Computed values

tetragonal FeCo4Al5 in P4/mmm, tetragonal by SevenNet-0 (machine-learned potential) → elastic tensor component C44 112.3 GPa, Poisson's ratio (Hill) 0.310, polycrystalline longitudinal sound velocity 6.991 km s⁻¹, transverse elastic wave velocity in the polycrystal 3.665 km s⁻¹, Debye temperature from elastic constants 538.4 K
SrWO4 in C2/c by HSE → computed largest gap near EF 6.064 eV, computed energy separation between the highest filled and lowest empty states 6.064 eV
monoclinic Sr6S5Se in C2/m, monoclinic, (010) facet, 19.1 Å film by HSE → surface energy σ 0.9 J/m²
monoclinic Nb2V2C3 in C2/m, monoclinic, (110) facet, 8.7 Å film by GGA-PBEsol → computed band gap 0.0 eV
triclinic SnGe11 in P1, triclinic, Sb_Ge (site 9 of 11), 1 in 33 by r²SCAN → density of states N(E) averaged over approximately EF ± 0.4 eV 0.179 states/eV per atom
NaMoCl6 in R-3, neutral Cl interstitial, 32-atom cell by MS-B86bl → density of states N(E) averaged over approximately EF ± 0.4 eV 0.316 states/eV per atom, spin polarization around the Fermi energy 91.63 %, total magnetic moment per cell 2.999 μ_B, largest on-site spin moment 0.907 μ_B
monoclinic ZnMoF6 in C2/m, monoclinic, two-dimensional (2D) nanosheet, 2 layers by LDA → magnetization M 0.2 μ_B/atom
TaRh in P4/nmm, Mo substituting for Ta, 1 in 16 by GGA-PBEsol → substitution energy E_sub 0.7 eV